Simulation summary

single In adatom at a close-packed step of fcc Co(100) by transition-state theory on RPBE (remark: the same calculation in r2SCAN+rVV10 missed its lab check on barriers; the prefactor is assumed, and may be tenfold off) → exchange-mediated step-descent rate per path, 25 °C 0.0022 s⁻¹, exchange-mediated step-descent rate per path, 100 °C 2.2 s⁻¹, exchange-mediated step-descent rate per path, 250 °C 5800 s⁻¹, exchange-mediated step-descent rate per path, 400 °C 460000 s⁻¹
Sb monomer at an A step (square microfacet) on Pd(111) by transition-state theory on r2SCAN+rVV10 with PBEsol's prefactor (remark: this method missed its lab check on barriers; the slab's magnetism may be an artefact; the prefactor is assumed, and may be tenfold off) → exchange-mediated step-descent rate per path, 25 °C 3.5e+10 s⁻¹, exchange-mediated step-descent rate per path, 100 °C 8e+10 s⁻¹